| formula | theory | Zr-O bond length in the transition state (breaking bond) [Å] | magnitude of the imaginary frequency at the transition state in the rigid-slab approximation [1/cm] | q_ads(TS), net Bader charge [e] | change in forward activation energy on including zero-point energy [eV] |
|---|---|---|---|---|---|
| reaction Zr(CH3O)(MeCp)* → Zr(MeCp)* + CH3O* on Si-terminated ZrSi2(021) (axes c < a < b) | rev-vdW-DF2 | 2.96 | 72 | 0.19 | -0.02 |